DFT results

## monoclinic Ga6N5P in Cm, monoclinic
PET-MAD-S 1.6 (machine-learned potential) results
polycrystalline shear modulus in the Voigt-Reuss-Hill approximation: 89.15 GPa
Young's modulus (Voigt–Reuss–Hill average): 225.7 GPa

## InAgO in P4222
MACE-MPA-0 (machine-learned potential) results
remark: without LO-TO splitting
maximum zone-center phonon frequency (no LO-TO splitting): 503 cm⁻¹